Simulation summary

Task: estimate the r2SCAN meta-GGA result for Zr3Mo2Al3B (#63) (remark: the magnetic order is undecided).
Answer: magnetic moment 0.1 Bohr magnetons per atom

Q: What does vdW-DF3-opt2 give for Na2CuAlP2 (#72)?
A: The magnetic moment is 0.0 Bohr magnetons per atom.

Task: estimate the r2SCAN meta-GGA result for Tl2BaSnSe4 (I-42m).
Answer: magnetic moment 0.0 Bohr magnetons per atom

Task: estimate the r2SCAN meta-GGA result for Y2ON (#187).
Answer: magnetic moment 0.0 Bohr magnetons per atom

Q: What does vdW-DF3-opt2 give for AgCd2NbF6 (#148)?
A: The magnetic moment is 0.0 Bohr magnetons per atom.

Q: What does r2SCAN meta-GGA give for LaGeBO5 (P31)?
A: The magnetic moment is 0.0 Bohr magnetons per atom.

Task: estimate the r²SCAN+rVV10 result for CsNb2CSe2 (P4/mmm) (remark: the magnetic order is undecided).
Answer: magnetic moment 0.0 Bohr magnetons per atom

Task: estimate the r2SCAN meta-GGA result for Sc2TcBe (#225).
Answer: magnetic moment 0.0 Bohr magnetons per atom